Simulation summary

- lanthanum zirconate pyrochlore, biaxially strained by +2% in the (001) plane, cell otherwise fixed: HSE06 computed smallest direct gap 5.585 eV, strain-induced change in total energy 13.67 meV atom⁻¹, mean biaxial stress (tension positive) 7.367 GPa
- tetragonal TiAu4 in I4/m: r²SCAN+rVV10+SOC mean atomic volume 16.6 Å^3/atom
- rhombohedral TlIF6 in R-3m: MN12-L photon energy at which the absorption coefficient reaches 10 μm⁻¹ 4.005 eV, reflectivity at 589 nm 8.506 %, refractive index at a wavelength of 589 nm 1.823, optical extinction coefficient at a wavelength of 589 nm 0.000, refractive index at a wavelength of 193 nm 1.932, optical extinction coefficient at a wavelength of 193 nm 0.369
- tetragonal CuSn3O4 in P4mm: N12 N(E) within ~0.4 eV of E_F 0.239 states/eV per atom
- rhombohedral CrFe5Pt in R3m: GGA-PBEsol magnetic moment 1.47 μB per atom
- tetragonal Cu4Ru2NiAl9 in P4mm: revTPSS (remark: doubtful: it includes the strain energy of another functional's geometry) heat of formation -0.34 eV per atom
- monoclinic La8P4Se2S in C2/m: HSE06 mean atomic volume 28.9 Å^3/atom
- rhombohedral SrAg6F8 in R-3: HSEsol computed smallest direct gap 2.410 eV
- tetragonal LiCu2SbSe4 in I-42m: GGA-PBEsol mean atomic volume 23.1 Å^3/atom
- tetragonal Y2FePt3Si4 in P-4m2: HSE06 bulk elastic modulus 169 GPa
- orthorhombic MnZn3Te2Se2 in Cmm2, keeping the MnNi3Te2Se2 lattice: r²SCAN magnetic moment 0.62 μB per atom
- KScTe2 in R-3m: r²SCAN mean atomic volume 32.7 Å^3/atom
- orthorhombic La6SnPb2 in Amm2, keeping the La6GePb2 lattice: r²SCAN mean NN distance 3.207 Å, ⟨d_NN⟩ (Sn site, 8-fold coordination) 3.246 Å
- tetragonal Ti4Cu3 in I4/mmm: GGA-PBEsol heat of formation -0.12 eV per atom
- tetragonal Li10SiP2Se12 in P42mc, uniaxial [100] strain of +1%: N12 computed E_g 1.56 eV
- orthorhombic SnSiO4 in Cmmm: HSE06 mean atomic volume 9.8 Å^3/atom
- W3ZrS8 in P-6m2, on the lattice of W3VS8: LDA N(E) within ~0.4 eV of E_F 0.165 states/eV per atom
- MnNi5Zn6 in Immm: vdW-DF-cx (remark: doubtful: it includes the strain energy of another functional's geometry) heat of formation -0.21 eV per atom
- tetragonal RbLi2CrO4 in I-42m, collinear AFM, moments changing sign from one (101) plane to the next: r²SCAN magnetic moment 0.00 μB per atom
- cubic Ta5W3 in Im-3m: LDA N(E) within ~0.2 eV of E_F 0.936 states/eV per atom
- tetragonal CeCu2Pb2 in I4/mmm: HSE06 magnetic moment 0.20 μB per atom
- hexagonal URhSn in P-62m: HSE06 computed E_g 0.00 eV
- trigonal CsRbZn2SbP in P-3m1: HSE06 computed E_g 0.43 eV
- InAl5As3Bi3 in P3m1: MS2 (remark: doubtful: so small a gap may close between the k-points) computed E_g 0.03 eV
- orthorhombic Ca2Ga2O5 in Ima2: HSE06 computed smallest direct gap 3.969 eV
- orthorhombic Ca2Cu2Zn in Immm: GGA-PBEsol lowest optical-branch frequency at the BZ center (negative for an imaginary mode) 98.90 cm^-1
- HfSiC2 in R3m: r²SCAN median optical excitation energy 4.922 eV
- rhombohedral Hf2BiN in R3m: PET-OMAD-S (machine-learned potential) bulk elastic modulus 132 GPa
- rhombohedral KScC2O6 in R-3: RPA@r²SCAN heat of formation -2.25 eV per atom
- tetragonal phosphorus pentaiodide in P4/nmm, under 2 GPa: r²SCAN+D3(BJ) mean atomic volume 35.6 Å^3/atom
- hexagonal CoNi3SiGe in P-6m2: vdW-DF-C09 N(E) within ~0.2 eV of E_F 0.647 states/eV per atom
- monoclinic Ba4Au2O in P21/m: r²SCAN heat of formation -1.25 eV per atom